Computed values

| compound | space group | case | theory | remark | substitution energy [eV] |
|---|---|---|---|---|---|
| tetragonal Cs3LaI6 | P42/m | La-site Sr, on 1 of 4 sublattice sites | SevenNet-0 (machine-learned potential) | - | 0.50 |
| orthorhombic Sr2Ag4BiSb3 | C222 | Sb-site Si (4-fold site), on 1 of 9 sublattice sites | optB88-vdW | doubtful: it includes the strain energy of another functional's geometry | 0.73 |
| tetragonal SrIr2In2 | I4/mmm | In-site Cd, on 1 of 10 sublattice sites | optB88-vdW | doubtful: it includes the strain energy of another functional's geometry | 0.41 |
| beta-calcium nitride | - | Ca-site Bi, on 1 of 18 sublattice sites | DFT (LDA) | doubtful: it includes the strain energy of another functional's geometry | 2.70 |
| rhombohedral BaPtPd2Ga4 | R-3m | Ga-site In (13-fold site), on 1 of 16 sublattice sites | DFT (PBEsol) | - | 0.34 |
| Ni3Sn-type Ti3In | - | In-site Sn, on 1 of 6 sublattice sites | hybrid DFT (HSE06) | - | -0.78 |
| tetragonal Sc3RuAl2 | P4/mmm | Ru-site Ni, on 1 of 4 sublattice sites | DFT (r2SCAN) | doubtful | 0.69 |
| rhombohedral cadmium cyanamide | R-3m | Cd-site Pt, on 1 of 16 sublattice sites | MACE-MPA-0+D3(BJ) (machine-learned potential) | - | 2.07 |
| tetragonal CdSn3Se4 | P4/mmm | Sn-site Ge (site 2 of 2), on 1 of 12 sublattice sites | DFT (PBEsol) | - | 0.45 |
| Mo3Ir | Pm-3n | Ga substituting for Ir, 1 in 8 | SOGGA | - | -0.42 |
| triclinic Cu2C3S3 | P-1 | S-site Pt (site 2 of 3), on 1 of 12 sublattice sites | r2SCAN-L | doubtful: it includes the strain energy of another functional's geometry | 2.11 |
| monoclinic RhNbSe2Te2 | Pm | Se-site S (next to 2 Nb and 1 Rh), on 1 of 8 sublattice sites | DFT (LDA) | doubtful: it includes the strain energy of another functional's geometry | -0.57 |